First-principles data

tetragonal CoPd2Zn (P4mm)
functional: HSE06
remark: doubtful
volume: 14.3 Å³ per atom

tetragonal Rb2TlLuCl6 (P4/mmm)
functional: r²SCAN
volume: 35.6 Å³ per atom

CuAu-ordered Ga2PAs, (001)-plane biaxial strain: +2%
functional: GFN1-xTB (tight binding)
volume: 23.6 Å³ per atom

TiIrCuIn (F-43m), -1.6% biaxial strain in the (111) plane
functional: MACE-MPA-0 (machine-learned potential)
volume: 15.6 Å³ per atom

tetragonal Ni5InAs (P4/mmm)
functional: LDA
volume: 12.3 Å³ per atom

rhombohedral Sn2Te3 (R-3m), (0001)-plane biaxial strain: -1.5%
functional: rVV10
volume: 33.4 Å³ per atom

orthorhombic Ni2Co3RuSi4 (Fmm2)
functional: GFN1-xTB (tight binding)
volume: 12.9 Å³ per atom

orthorhombic KCs3I4 (Cmmm)
functional: r2SCAN-L
volume: 54.3 Å³ per atom